low-density non-crystalline InGaZnO4 (mass density 5.53 g/cm³), In atom (bonded to 5 O; 3.94 Å from the defect) at an O vacancy holding one H (charge +1; as H on metal; the missing O was bonded to 1 Ga and 2 Zn; nearest metals Ga at 1.7 Å, Zn at 1.8 Å, Zn at 2.4 Å, Zn at 3.3 Å and Zn at 3.4 Å) by r²SCAN (remark: not checked against measurements; a learned potential made the glass; without the cell's charged background, about 0.2 eV higher per unit of positive charge; with the core hole its sign may differ) => initial-state In 1s binding-energy shift (relative to its element's mean in the defect-free film) -0.16 eV, initial-state In 1s binding-energy shift (relative to the same atom without the defect) -0.33 eV
substitutional Br at a site 3.1 Å below the W(100) surface by r²SCAN+rVV10 on rescaled rev-vdW-DF2 geometries (remark: the same calculation in rev-vdW-DF2 missed its lab check on pure metals; reference state: run without spin, though it may be magnetic) => segregation energy (from the like site 4.6 Å deep, negative if this site is favored) -0.60 eV
gaseous Ru(EtCp)2, 10 Pa in a N2 background of 100 Pa by unimolecular rate theory on CCSD(T)//PBE0-D3(BJ) (remark: the same calculation in ωB97M-V missed its lab check on main-group rates) => log10 of an upper bound on the total one-step unimolecular decomposition rate in s⁻¹ (100 °C) -27.8, log10 of an upper bound on the total one-step unimolecular decomposition rate in s⁻¹ (200 °C) -17.8, log10 of an upper bound on the total one-step unimolecular decomposition rate in s⁻¹ (300 °C) -11.2, log10 of an upper bound on the total one-step unimolecular decomposition rate in s⁻¹ (400 °C) -6.6, temperature at which an upper bound on the total one-step unimolecular decomposition rate reaches 0.01 s⁻¹ 540 °C
initially bare Ni(111), after adsorbing 14.4 S per nm², reaction S(g) → S(surface), 0.62 nm² cell by RPBE//r²SCAN+rVV10 (remark: r2SCAN+rVV10 missed its lab check; a rebuilt layer, which a real surface needn't reach; its electronic state is in doubt) => mean reaction energy (from zero up to this coverage) -3.75 eV
CH2CHCH2 adsorbed on Al/Co-terminated CoAl(110) by rev-vdW-DF2 => shortest bond from adsorbate C to surface Co 2.03 Å, longest C-H bond length within the adsorbate 1.10 Å, longest C-C bond length within the adsorbate 1.47 Å
Cl on the Al sublattice at the metastable structure of the Σ5 (310)[001] symmetric tilt boundary in θ-CuAl₂, 1 solute atom per 0.91 nm² by r²SCAN (remark: not checked against measurements; a lower structure may exist; the solute relaxes over 1 Å off that site) => segregation energy from a substitutional site in bulk CuAl2 (negative if bound) (most stable site) -1.87 eV
coherent, periodic (110) multilayer of perovskite-phase SrTiO3 and SrHfO3, layer thicknesses of 1 and 1 cation planes, no external stress, P21 phase, pseudocubic a ≤ b by GGA-PBEsol (remark: not checked against measurements) => lattice constant a 3.971 Å, lattice constant b 3.975 Å, lattice constant c 4.046 Å, volume per formula unit 63.85 Å³, mean bond angle at the anions that join octahedra 161.6 degrees, largest deviation of a cell angle from 90° 0.1 degrees
C (carbon) [No. 227], selenium substitutional, electrically neutral by r²SCAN + T-matrix and Boltzmann transport (remark: this method missed its lab check; rough, as it's largely extrapolated to long waves) => lattice thermal conductivity at 300 K (1e21 defects/cm³) 95.3 W/(m K)
third intermediate in the aqueous cleavage of the Si-N bond of Si(NH2)2(OH)-NHSiH3 (a cluster model of silicon nitride) by water, 3 further explicit waters, in pure water, associative path; at this point: adduct by ωB97M-V/SMD//B3LYP-D4 => Si-N Wiberg bond order (bond to the leaving group) 0.44, intrinsic atomic orbital charge on the central Si 1.78 e, intrinsic atomic orbital charge on the leaving N -0.95 e
α-cristobalite SiO2(101) with 4.9 single silanols per nm², reaction Ta-O-H* + HfCl4 → Ta-O-HfCl3* + HCl (next cycle's ligand exchange; following O-H* + TaCl5 → O-TaCl4* + HCl and then O-TaCl4* + H2O → O-TaCl3(OH)* + HCl and then O-TaCl3(OH)* + H2O → O-TaCl2(OH)2* + HCl and then O-TaCl2(OH)2* + H2O → O-TaCl(OH)3* + HCl and then O-TaCl(OH)3* + H2O → O-Ta(OH)4* + HCl; the grafted Ta is bonded to one O and one OH of the surface), 1.63 nm² cell by transition-state theory on RPBE//r²SCAN+rVV10 (remark: r2SCAN+rVV10 missed its lab check on barriers; a higher saddle may lie on the way; the products lie above the transition state) => log10 of the rate constant of crossing the barrier in s⁻¹ (from the adsorbed state, 100 °C) -0.9, log10 of the rate constant of crossing the barrier in s⁻¹ (from the adsorbed state, 200 °C) 1.9, log10 of the rate constant of crossing the barrier in s⁻¹ (from the adsorbed state, 300 °C) 3.8, log10 of the rate constant of crossing the barrier in s⁻¹ (from the adsorbed state, 400 °C) 5.1
pseudomorphic Fe film on W(100), θ = 1 ML by r²SCAN+rVV10 (remark: the slab's magnetism may be an artefact) => work function 4.09 eV, shortest distance from the first layer to substrate W 2.61 Å, Bader charge per atom of the first layer 0.02 e, magnitude of the top layer's Hirshfeld spin moment per atom 3.28 μB, top layer's d-band centre relative to the Fermi level -1.51 eV
Si(100)-(2×1) with one OH and one H coadsorbed on each dimer in a non-alternating arrangement along the row, C atom (in C3H7O; bonded to 3 H and C; one of 2 alike) of reacted acetone (turned into C3H7O (with H from the slab, on Si)), θ = 0.85 nm⁻² by PBEsol ΔSCF on r²SCAN+rVV10 geometries (remark: other products may be lower) => core-level C 1s binding energy (from the vacuum level of the adsorbate-free surface, calibrated to one measured line) 289.06 eV